Calculated properties

Compound	Space group	Case	Method	Volume per atom [Å^3/atom]
SbTe₂	C2/m	-	PBEsol	30.6
Al₃GaP₂AsSb	Pmm2	-	r2SCAN	23.1
GeSi₂	Imma	-	PBEsol	20.9
Na₂SiSeO₆	R3	-	SevenNet-0 (machine-learned potential)	11.0
BaSe2O6	R3	-	r2SCAN+D3(BJ)	23.8
IrNiGeSi	Pmn21	-	PBEsol	13.8
NaY₂AgSe₄	P2/m	uniaxial strain ε = -2% along [010]	r2SCAN0	24.4
Bi4Te4SeS	P2/m	-	r2SCAN+D3(BJ)	32.4